## Mo2O [I41/amd]
r²SCAN results
volume: 12 Å³ per atom

## tetragonal TiTaVO<sub>6</sub> [P4<sub>2</sub>nm], temperature: 300
Boltzmann equation in r2SCAN+U results
remark: without scattering by spins
mean lattice thermal conductivity in r2SCAN+U at 300 K: 4.96 W/(m K)
lattice thermal conductivity in its worst direction at 300 K by the Boltzmann equation in r2SCAN+U: 4.78 W/(m K)
ratio of the best direction's lattice thermal conductivity to the worst's at 300 K by the Boltzmann equation in r2SCAN+U: 1.12